First-principles data

With HSE06 hybrid DFT, we obtain for the (0001) surface of Cs2TaBr6 (P-3m1) (12.5 Å film) a computed bandgap of 0.00 eV.
Calculations on V_U× in UCo₂Si₂ (Fmmm) (30 atoms/cell) with DFT (PBEsol) yield a mean radial displacement of the defect's first coordination shell (positive outward) of -0.006 Å and a maximum host-atom displacement Δr_max of 0.146 Å.
With DFT (PBEsol), we obtain for a (001) thin film of RbNaMgO₂ (around 9 Å in thickness, indices relative to the ordered structure's axes) an electron affinity χ of 1.79 eV.
With r2SCAN meta-GGA, we obtain for the (110) surface plane of IrRhZnAl (F4̄3m) (8.4 Å thick film) (remark: doubtful) a density of electronic states g(E) within roughly 0.2 eV on either side of the Fermi level of 0.488 states/eV per atom.
Calculations on Sc substituting for Hf in HfTiP (P31m) (1 in 9) with HSE06 hybrid DFT yield a ΔE_sub of -0.24 eV.
Calculations on Bᵢ× in PuOsB₄ (Cmmm) (24 atoms/cell) with DFT (PBEsol) (remark: not the ground state) yield a density of electronic states g(E) within roughly 0.4 eV on either side of the Fermi level of 0.861 states/eV per atom, a DOS spin polarization near EF of 70.30 %, a total magnetic moment per cell of 17.66 Bohr magnetons and a largest atomic spin magnetic moment of 4.143 Bohr magnetons.
Calculations on the (101̄1) surface plane of Nb₆Ni₇ (R3̄m) (4.1 Å thick film) with r2SCAN meta-GGA yield a computed bandgap of 0.00 eV.
Calculations on In_B in CuBO₂ (I4̄2d) (site fraction 1/10) with r2SCAN+rVV10 yield a computed maximum bandgap in the neighbourhood of the Fermi energy of 0.411 eV and a computed electronic gap between occupied and empty levels of 0.411 eV.
Calculations on the (112̄0) surface plane of In₃GaTe₄ (R3̄m) (6.4 Å thick film) with r2SCAN meta-GGA yield an average nearest-neighbor distance of 2.846 Å, a film thickness measured between the outermost atomic centers of 5.295 Å and a shortest nearest-neighbor distance of 2.455 Å.
Calculations on HgB₂C₈N₈ (P3̄m1) with HSE06+D3(BJ) yield a computed maximum bandgap in the neighbourhood of the Fermi energy of 6.405 eV and a computed electronic gap between occupied and empty levels of 6.405 eV.
With DFT (PBEsol), we obtain for a neutral Ge-on-Si antisite (site 1 of 6) in GeSi5 (C2) (48-atom cell, Ge-rich) an E_f of 0.03 eV.
Calculations on a 2D sheet of Sn₄PtS₅Se₅ (Cm) (1-layer) with HSE06+D3(BJ) yield a computed bandgap of 1.80 eV.